DFT results

* HgCd2S2Te in I-4m2, substitutional antimony impurity at the tellurium site, 1 in 5: DFT-PBEsol (remark: doubtful) total magnetic moment per cell 0.249 Bohr magnetons, highest spin moment of any atom 0.054 Bohr magnetons